Simulation summary

TM run on Nb2 Se2 Te4 W1 in P3m1 finished: density of states within about 0.4 eV of the Fermi level = 0.626 states/eV per atom
DFT-r2SCAN run on CrTiWN3 in P3m1 finished: density of states within about 0.4 eV of the Fermi level = 0.502 states/eV per atom
HSE03 run on Sn1 Zr2 in I4/mcm, neutral B interstitial, 24-atom simulation cell finished: density of states within about 0.4 eV of the Fermi level = 0.479 states/eV per atom
DFT-PBEsol run on Ta3V3SiGe2 in P-62m finished: density of states within about 0.4 eV of the Fermi level = 0.876 states/eV per atom, spin polarisation near the Fermi level = -6.27 %, shear modulus (Hill average) = 89.89 GPa, Young's modulus (Hill average) = 234.9 GPa, elastic constant C11 = 318.5 GPa, elastic constant C12 = 144.2 GPa
DFT-PBEsol run on Ge1 Si5 W3 in Fmm2 finished: density of states within about 0.4 eV of the Fermi level = 0.147 states/eV per atom
DFT-HSE06 run on Mo3 Rh5 in Amm2, neutral Mo vacancy defect (site 2 of 3), 32-atom simulation cell finished: density of states within about 0.4 eV of the Fermi level = 0.549 states/eV per atom
optPBE-vdW run on Ba5 Bi1 Ge2 in I4/mcm finished: density of states within about 0.4 eV of the Fermi level = 0.523 states/eV per atom
DFT-r2SCAN run on Hf1 In1 Mg2 in P4/mmm, neutral Mg vacancy defect, 32-atom simulation cell finished: density of states within about 0.4 eV of the Fermi level = 0.448 states/eV per atom